Computed values

CoGaGe (space group Pnma, No. 62) (-2.25% (001) biaxial strain, out-of-plane dimension fixed) was studied in r²SCAN, where its mean distance to the closest neighbouring atom equals 2.341 Å, its smallest first-neighbour distance of cobalt equals 2.326 Å and its longest Co–neighbour distance in the first coordination sphere equals 2.619 Å.
LaNiAs₂ (space group P4/nmm, No. 129) (+2% (001) biaxial strain, out-of-plane dimension fixed) was studied in r²SCAN, where its mean distance to the closest neighbouring atom equals 2.714 Å, its smallest first-neighbour distance of lanthanum equals 3.206 Å and its longest La–neighbour distance in the first coordination sphere equals 3.318 Å.
Within GGA-PBEsol, Co₄CO (space group Fdd2, No. 43) (at the lattice parameters of Co₄CN) is found to have a mean distance to the closest neighbouring atom of 1.849 Å and a mean distance d_avg of the 6 nearest atoms from the O site of 1.898 Å.
Within r²SCAN, MnFe₈Pt₂Pd (space group Amm2, No. 38) (+6.75% shear deformation between [001] and [010]) (remark: not the ground state) is found to have a mean distance to the closest neighbouring atom of 2.556 Å, a smallest first-neighbour distance of iron of 2.502 Å and a longest Fe–neighbour distance in the first coordination sphere of 2.776 Å.
Ni5Cu4Bi2Sb (space group P3m1) (on the lattice of Ni5Cu4Sn2Sb) was studied in r²SCAN, where its mean distance to the closest neighbouring atom equals 2.522 Å and its Bi-site bond distance averaged over the first neighbor shell equals 2.706 Å.
ordered Na₀.₅Li₀.₅ScS₂ (space group P3m1, No. 156) (-4.5% (0001) biaxial strain, out-of-plane dimension fixed) was studied in HSE, where its mean distance to the closest neighbouring atom equals 2.565 Å, its smallest first-neighbour distance of lithium equals 2.546 Å and its longest Li–neighbour distance in the first coordination sphere equals 2.667 Å.
Ag₅SnSb (space group P4/mmm, No. 123) (at the lattice parameters of Pt₅SnSb) was studied in r²SCAN, where its mean distance to the closest neighbouring atom equals 2.745 Å and its Ag-site bond distance averaged over the first neighbor shell equals 2.820 Å.
SrNiAgSi (space group R3m, No. 160) (at the lattice parameters of SrNiCuSi) was studied in r²SCAN, where its mean distance to the closest neighbouring atom equals 2.593 Å and its mean distance d_avg of the 6 nearest atoms from the Ag site equals 2.549 Å.
orthorhombic NdGaO₃ (+3% (001) biaxial strain, out-of-plane dimension fixed) was studied in GGA-PBEsol, where its mean distance to the closest neighbouring atom equals 2.077 Å, its smallest first-neighbour distance of neodymium equals 2.356 Å and its longest Nd–neighbour distance in the first coordination sphere equals 2.755 Å.
TiTaGaC (space group P-3m1, No. 164) (at the lattice parameters of HfTaGaC) was studied in r²SCAN, where its mean distance to the closest neighbouring atom equals 2.366 Å and its mean distance d_avg of the 3 nearest atoms from the Ti site equals 2.167 Å.
Within r²SCAN, ordered Ta₀.₂₅Nb₀.₇₅P₂ (space group P1, No. 1) (+3.6% (001) biaxial strain, out-of-plane dimension fixed) is found to have a mean distance to the closest neighbouring atom of 2.507 Å, a smallest first-neighbour distance of niobium of 2.620 Å and a longest Nb–neighbour distance in the first coordination sphere of 3.413 Å.
Within r²SCAN, In₅GaAs₆ (space group P3m1, No. 156) (at the lattice parameters of In₅GaP₆) is found to have a mean distance to the closest neighbouring atom of 2.508 Å and a mean distance d_avg of the 4 nearest atoms from the As site of 2.527 Å.